DFT-PBEsol predicts that C incorporated on the N sublattice (C_N) in monoclinic Zr6N (space group C2/m, monoclinic) (1 in 4) has an electronic density of states near the Fermi level (within about 0.4 eV) of 0.957 states/eV per atom.
DFT-HSE06 predicts that Al substituting for Si (next to 1 C) in Ge3SiC (space group Cm) (25% Al) has an electronic density of states near the Fermi level (within about 0.4 eV) of 0.069 states/eV per atom.
DFT-PBEsol gives a neutral Ti vacancy in TiNi9Si2 (space group P4/mmm) (48-atom cell) an electronic density of states near the Fermi level (within about 0.4 eV) of 0.819 states/eV per atom.
HISS predicts that Ti incorporated on the Ta sublattice (Ti_Ta) (site 2 of 3) in 4H(a)-tantalum diselenide (1 in 16) (remark: doubtful: the cells may differ in a second way, such as a distortion that only some of them made, so their differences needn't come from the stated change) has an electronic density of states near the Fermi level (within about 0.4 eV) of 0.371 states/eV per atom.